First-principles data

the reaction Al(N(CH3)2)(iPr-amd)* → Al(N(CH3)2)* + iPr-amd* on Al/Cu-terminated η2-CuAl(001) (axes b < c < a) (iPr-amd: N,N'-diisopropylacetamidinate) was studied in optB88-vdW//rev-vdW-DF2 (remark: this method puts whole depositions too far uphill), where its ΔEr (each adsorbed species calculated separately) equals -0.24 eV.